Calculated properties

Formula, Symmetry, Case, Method, Result
C1 Ge1 Si4, "Cm, no. 8", -, DFT-LDA, lowest optical phonon at the zone centre (negative if imaginary) 106.3 cm⁻¹
Cd3PBr2Cl, Pm, -, PET-OMAD-S (machine-learned potential), lowest optical phonon at the zone centre (negative if imaginary) 20.03 cm⁻¹
SrTlO6I, P312, -, SevenNet-0+D3(BJ) (machine-learned potential), lowest optical phonon at the zone centre (negative if imaginary) 58.60 cm⁻¹
Cu2 O3 Pb1, "Cmmm, no. 65", -, HSE12, lowest optical phonon at the zone centre (negative if imaginary) -134.0 cm⁻¹
As3 Be2 P1 Sn2, "C2, no. 5", -, HSE, lowest optical phonon at the zone centre (negative if imaginary) 88.90 cm⁻¹
Cl1 I5 In2 K1 Sc1, "P1, no. 1", -, GGA-PBEsol, lowest optical phonon at the zone centre (negative if imaginary) 31.18 cm⁻¹; mean electronic relative permittivity 4.987; long-wavelength refractive index (mean over directions) 2.233
antiperovskite Mg₃NBi, -, -, r²SCAN, lowest optical phonon at the zone centre (negative if imaginary) 142.5 cm⁻¹; mean lattice thermal conductivity at 300 K 6.779 W/(m K); mean lattice thermal conductivity at 300 K with a single isotope of each element 6.911 W/(m K)
H4 I1 N1, "P4/nmm, no. 129", -, HSE06+D3, lowest optical phonon at the zone centre (negative if imaginary) 52.72 cm⁻¹
Ge2 Mg3 Pt1 Zn3, "P-62m, no. 189", -, GGA-PBEsol, lowest optical phonon at the zone centre (negative if imaginary) 81.91 cm⁻¹; resistivity from phonons at 300 K (in the basal plane) 16.69 μΩ cm; resistivity from phonons at 300 K (along c) 9.952 μΩ cm; electron-phonon coupling constant λ 0.395; electrons' mean free path at 300 K 11.70 nm
GeSiCSn, R3m, -, r²SCAN, lowest optical phonon at the zone centre (negative if imaginary) 94.02 cm⁻¹
γ-TiCu, -, "(110) plane strained biaxially by +3%, remaining dimensions unchanged", GGA-PBEsol, lowest optical phonon at the zone centre (negative if imaginary) 155.2 cm⁻¹
MgHfPtZn, F-43m, -, GGA-PBEsol, lowest optical phonon at the zone centre (negative if imaginary) 97.59 cm⁻¹